According to HSEsol, La$_5$Ca [P4/mmm, no. 123] has a computed band gap of 0.00 eV.
At the DFT (r2SCAN) level, Al$_3$CuY$_2$ [Cm, no. 8] shows a computed band gap of 0.00 eV.